Calculated properties

At the rev-vdW-DF2//r2SCAN+rVV10 level, the reaction O-H* + Hf(NMe2)4 → O-Hf(NMe2)3* + HNMe2 (Hf(NMe2)4 = tetrakis(dimethylamido)hafnium) at a full inhibitor layer of butanethiol (bound by BuSH + OH* → C4H9S* + H2O; 3.0 per nm²) on hydroxylated m-ZrO2(-111), bridging OH coverage 4.5 nm⁻² (lateral cell area: 1.33 nm²) (remark: not checked against measurements) shows a transition-state level, with the zero of energy at the separated reactants of 0.66 eV, an Ea from the adsorbed state of 1.54 eV, a shift of the transition-state energy by the inhibitor, inhibited less uninhibited surface, each at its best site of 2.54 eV, a reaction energy from the separated reactants to the adsorbed products of -0.24 eV and a ΔE_rxn (separated reactants → separated products) of -0.35 eV. At the optB88-vdW//r2SCAN+rVV10 level, the reaction Mo(cht)(CO)2* + H2 → MoH(cht)(CO)2* + H* (with that H on an atom that held the fragment) on amorphous Si3N4 (4.3 NH2/nm², 4.3 NH/nm²) after the reaction Mo(cht)(CO)3 → Mo(cht)(CO)2* + CO (lateral cell area: 1.16 nm²) (remark: not checked against measurements; a lower path may exist; its edge-sharing tetrahedra may be unusually reactive; one patch of a glass that a learned potential made; the reference surface relaxed to a lower form; the slab has a lower form) shows a transition-state level, with the zero of energy at the separated reactants of 0.97 eV. At the HSE06-D3(BJ)//r2SCAN+rVV10 level, the reaction [C4H9S]* + Ru(tmm)(CO)3 → [C4H9S]Ru(tmm)(CO)2* + CO (Ru(tmm)(CO)3 = tricarbonyl(trimethylenemethane)ruthenium) at a full inhibitor layer of butanethiol (bound by BuSH + OH* → C4H9S* + H2O; 2.7 per nm²) on amorphous TiO2 with 4.1 OH per 100 Å² of surface (lateral cell area: 1.46 nm²) (remark: not checked against measurements; from a constrained structure, not a true saddle; one patch of a glass that a learned potential made) shows a transition-state level, with the zero of energy at the separated reactants of 0.70 eV and an Ea from the adsorbed state of 1.53 eV. According to HSE06-D3(BJ)//r2SCAN+rVV10, the reaction [C6H5S]* + Mo(CO)6 → [C6H5S]Mo(CO)5* + CO at a full inhibitor layer of benzenethiol (bound by PhSH + OH* → C6H5S* + H2O; 2.7 per nm²) on amorphous Al2O3 with 7.2 OH per 100 Å² of surface (lateral cell area: 1.11 nm²) (remark: not checked against measurements; from a constrained structure, not a true saddle; one patch of a glass that a learned potential made; the slab has a lower form) has a transition-state level, with the zero of energy at the separated reactants of 0.38 eV and an Ea from the adsorbed state of 1.35 eV. At the rev-vdW-DF2//r2SCAN+rVV10 level, the reaction N-H* + MoCl5 → N-MoCl4* + HCl on amorphous Si2N2O surface model with NH2, OH and NH groups at respective areal densities of 1.7, 3.4 and 3.4 nm⁻² (lateral cell area: 1.18 nm²) (remark: r2SCAN+rVV10 missed its lab check on barriers; its edge-sharing tetrahedra may be unusually reactive; one patch of a glass that a learned potential made; the slab has a lower form) shows a transition-state level, with the zero of energy at the separated reactants of -0.37 eV. According to rev-vdW-DF2 on r2SCAN+rVV10 geometries, the reaction Si-O + HF → Si-F + H-O of one molecule with one Si-O bond in organosilicate glass (SiCOH) with CH3/Si = 1 (Si22C22O33H66 model) (3 typical bonds, averaged) (remark: barely checked against measurements; the glass is a bond-switching model; probably about 0.2 eV too low, to judge by coupled cluster on molecules; at some sites a higher saddle may lie on the way) has an energy of the activated complex relative to the free gas and the bare glass of 0.86 eV and an activation energy relative to the molecule's lowest-energy state next to the bond of 1.20 eV. According to r2SCAN on r2SCAN+rVV10 geometries, the reaction Ta-O + HF → Ta-F + H-O of one molecule with one Ta-O bond in Ta2O5 (amorphous) (for cleavage of one 2.06 Å bond selected for a low transition-state energy, where the attacked Ta has 5 O neighbors and the departing O has 2 Ta neighbors, with an Ta–O–Ta angle of 139°) (remark: barely checked against measurements; a learned potential made the glass; probably about 0.2 eV too low, to judge by coupled cluster on molecules; the search is unsure in glasses with a metal; the attacked bond doesn't fully break) has an energy of the activated complex relative to the free gas and the bare glass of -0.20 eV. According to rev-vdW-DF2//r2SCAN+rVV10, the reaction [C2H3O2]* + Mo(NMe2)4 → NMe2* + [C2H3O2]Mo(NMe2)3* (Mo(NMe2)4 = tetrakis(dimethylamido)molybdenum) at a full inhibitor layer of acetic acid (bound by AcOH → C2H3O2* + ½ H2; 5.6 per nm²) on clean TiN(100) (lateral cell area: 1.78 nm²) (remark: not checked against measurements; from a constrained structure, not a true saddle; its electronic state is in doubt) has a transition-state level, with the zero of energy at the separated reactants of 3.40 eV and an Ea from the adsorbed state of 3.84 eV. At the r2SCAN on r2SCAN+rVV10 geometries level, the reaction Si-Si + H2 → Si-H + H-Si of one molecule with one Si-Si bond in hydrogenated amorphous silicon carbide (a-SiC:H, 42 at.% H, Si40C44H60 cell) (at one 2.49 Å bond picked for a low product, with the attacked Si bonded to 3 C and 1 Si, and the leaving Si to 1 H, 2 C and 1 Si at angles of 96°, 107° and 119° to the bond) (remark: barely checked against measurements; the glass is a bond-switching model; other bonds change too; probably about 0.2 eV too low, to judge by coupled cluster on molecules) shows an energy of the activated complex relative to the free gas and the bare glass of 2.03 eV and an activation energy relative to the molecule's lowest-energy state next to the bond of 0.80 eV. At the optB88-vdW//r2SCAN+rVV10 level, the reaction Ru(EtCp)2 → C14H17Ru* + H* (by C-H scission; Ru(EtCp)2 = bis(ethylcyclopentadienyl)ruthenium) at a full inhibitor layer of methanesulfonic acid (bound by MeSO3H → CH3SO3* + ½ H2; 5.7 per nm²), less one molecule per cell, on bare Ru(0001) slab (lateral cell area: 1.57 nm²) (remark: not checked against measurements) shows a transition-state level, with the zero of energy at the separated reactants of 0.75 eV, an Ea from the adsorbed state of 1.77 eV, a shift of the transition-state energy by the inhibitor, inhibited less uninhibited surface, each at its best site of 2.43 eV and a reaction energy from the separated reactants to the adsorbed products of 0.72 eV. At the r2SCAN+rVV10 level, the reaction HfCl4 → HfCl3* + Cl* at a full inhibitor layer of 1,3-dimethylimidazol-2-ylidene (bound by IMe → C5H7N2* + ½ H2; 3.4 per nm²), less one molecule per cell, on bare W(110) slab (lateral cell area: 1.48 nm²) (remark: not checked against measurements) shows a transition-state level, with the zero of energy at the separated reactants of -2.47 eV, a shift of the transition-state energy by the inhibitor, inhibited less uninhibited surface, each at its best site of 0.55 eV and a reaction energy from the separated reactants to the adsorbed products of -2.63 eV. At the optB88-vdW//r2SCAN+rVV10 level, the reaction [C5H7O2]* + Mo(NtBu)2(NMe2)2 → NMe2* + [C5H7O2]Mo(NtBu)2(NMe2)* (Mo(NtBu)2(NMe2)2 = bis(tert-butylimido)bis(dimethylamido)molybdenum) at a full inhibitor layer of acetylacetone (enol) (bound by Hacac → C5H7O2* + ½ H2; 3.3 per nm²), less one molecule per cell, on bare Mo(110) slab (lateral cell area: 1.54 nm²) (remark: not checked against measurements; from a constrained structure, not a true saddle) shows a transition-state level, with the zero of energy at the separated reactants of 1.09 eV and an Ea from the adsorbed state of 2.22 eV. At the rev-vdW-DF2//r2SCAN+rVV10 level, the reaction O-H* + Ru(cymene)(chd) → O-Ru(chd)(cymene·H)* (Ru(cymene)(chd) = (1,3-cyclohexadiene)(p-cymene)ruthenium) on Cu2O(100) model of the Cu native oxide, with 5.6 bridging OH sites per nm² (lateral cell area: 1.43 nm²) (remark: r2SCAN+rVV10 missed its lab check on barriers; a lower path may exist) shows a transition-state level, with the zero of energy at the separated reactants of 0.85 eV. At the optB88-vdW//r2SCAN+rVV10 level, the reaction [C3H8Si]H* + RuO4 → [C3H8Si]ORuO2(OH)* at a full inhibitor layer of (dimethylamino)trimethylsilane (bound by SiMe3(NMe2) + H* → SiC3H9* + C2H7N; 2.8 per nm²) on amorphous SiO2 with 4.1 OH per nm² (1.45 nm² cell) (remark: not checked against measurements; an unconfirmed saddle; one patch of a glass that a learned potential made; the slab has a lower form) shows a transition-state level, with the zero of energy at the separated reactants of 0.79 eV and an Ea from the adsorbed state of 1.22 eV. At the r2SCAN+rVV10 level, the reaction Si-CH3 + H2O → Si-OH + CH4 of one molecule with one Si-CH3 bond in organosilicate glass (SiCOH) with CH3/Si = 2/3 (Si27C18O45H54 model) (1.83 Å bond selected for a low-energy activated complex, first shell of 3 O and 1 C for the attacked Si, 3 H and 1 Si for the leaving C, Si–C–neighbor angles 111°, 111°, 111°) (remark: barely checked against measurements; the glass is a bond-switching model; probably about 0.2 eV too low, to judge by coupled cluster on molecules) shows an energy of the activated complex relative to the free gas and the bare glass of 1.53 eV and an activation energy relative to the molecule's lowest-energy state next to the bond of 1.95 eV. According to r2SCAN on r2SCAN+rVV10 geometries, the reaction Al-O + NH3 → Al-NH2 + H-O of one molecule with one Al-O bond in Zr2Al2O7 (amorphous) (at a representative 1.78 Å Al–O bond, with the attacked Al coordinated by 5 O, and the leaving O by 2 Al and 1 Zr at 95° and 136° to that bond) (remark: barely checked against measurements; a learned potential made the glass; other bonds change too; probably about 0.2 eV too low, to judge by coupled cluster on molecules; the search is unsure in glasses with a metal; the attacked bond doesn't fully break; includes a lasting rearrangement of the glass) has an energy of the activated complex relative to the free gas and the bare glass of 2.93 eV. At the optB88-vdW//r2SCAN+rVV10 level, the reaction O-H* + Ru(tmm)(CO)3 → O-Ru(CO)3(tmm·H)* (Ru(tmm)(CO)3 = tricarbonyl(trimethylenemethane)ruthenium) at a full inhibitor layer of aniline (bound by aniline + OH* → C6H6N* + H2O; 3.8 per nm²), less one molecule per cell, on native-oxide model for ruthenium consisting of a disordered RuO2 layer on Ru(0001) with 3.8 OH per square nanometre (lateral cell area: 1.57 nm²) (remark: not checked against measurements; its electronic state is in doubt; one patch of a glass that a learned potential made) shows a transition-state level, with the zero of energy at the separated reactants of 0.33 eV, an Ea from the adsorbed state of 1.47 eV and a shift of the transition-state energy by the inhibitor, inhibited less uninhibited surface, each at its best site of 0.52 eV. According to r2SCAN+rVV10, the reaction O-H* + HfCp(NMe2)3 → O-Hf(C5H5)(NMe2)2* + HNMe2 (HfCp(NMe2)3 = (cyclopentadienyl)tris(dimethylamido)hafnium) at a full inhibitor layer of isopropanol (bound by iPrOH + OH* → C3H7O* + H2O; 5.0 per nm²) on amorphous HfO2 with 6.7 OH per 100 Å² of surface (lateral cell area: 1.19 nm²) (remark: not checked against measurements; a surface atom is drawn up, over an unknown barrier; from a constrained structure, not a true saddle; one patch of a glass that a learned potential made) has a transition-state level, with the zero of energy at the separated reactants of 5.72 eV, an Ea from the adsorbed state of 6.49 eV and a shift of the transition-state energy by the inhibitor, inhibited less uninhibited surface, each at its best site of 7.45 eV. According to optB88-vdW//r2SCAN+rVV10, the reaction [C5H14NSi]* + Ru(EtCp)2 → EtCp* + [C5H14NSi]Ru(EtCp)* (Ru(EtCp)2 = bis(ethylcyclopentadienyl)ruthenium) at a full inhibitor layer of (dimethylamino)trimethylsilane (bound by SiMe3(NMe2) → SiC5H14N* + ½ H2; 2.0 per nm²), less one molecule per cell, on bare Co(0001) slab (lateral cell area: 1.47 nm²) (remark: not checked against measurements; from a constrained structure, not a true saddle) has a transition-state level, with the zero of energy at the separated reactants of 2.67 eV and an Ea from the adsorbed state of 4.17 eV. At the optB88-vdW//r2SCAN+rVV10 level, the reaction [C5H4N]* + Hf(OtBu)4 → OtBu* + [C5H4N]Hf(OtBu)3* (Hf(OtBu)4 = tetrakis(tert-butoxo)hafnium) at a full inhibitor layer of pyridine (bound by pyridine → C5H4N* + ½ H2; 4.7 per nm²), less one molecule per cell, on bare Cu(111) slab (lateral cell area: 1.48 nm²) (remark: not checked against measurements; a surface atom is drawn up, over an unknown barrier; from a constrained structure, not a true saddle) shows a transition-state level, with the zero of energy at the separated reactants of 1.64 eV and an Ea from the adsorbed state of 2.89 eV. According to r2SCAN+rVV10, the reaction MoO2Cl2 → MoO2Cl* + Cl* at a full inhibitor layer of (dimethylamino)trimethylsilane (bound by SiMe3(NMe2) → SiC5H14N* + ½ H2; 1.8 per nm²) on bare Pt(111) slab (lateral cell area: 1.67 nm²) (remark: not checked against measurements) has a transition-state level, with the zero of energy at the separated reactants of -1.19 eV, a shift of the transition-state energy by the inhibitor, inhibited less uninhibited surface, each at its best site of 0.40 eV and a reaction energy from the separated reactants to the adsorbed products of -1.34 eV. At the rev-vdW-DF2//r2SCAN+rVV10 level, the ligand transfer F* + TiCl4 → Cl* + TiFCl3, which hands Cl to a top Zn atom (originally bonded to 4 F and 1 O) on fluorinated wurtzite ZnO(10-10) with 11.9 F/nm² (lateral cell area of 1.34 nm²) (remark: r2SCAN+rVV10 missed its lab check on barriers; a higher saddle may lie on the way; a lower path may exist; the barrier may be largely the molecule's release from another site; the saddle covers only part of the step; the surface is metastable, as it has a lower form) shows a relative energy of the transition state, with the separated reactants as zero of -0.33 eV and a reverse activation barrier relative to an intermediate of 0.85 eV.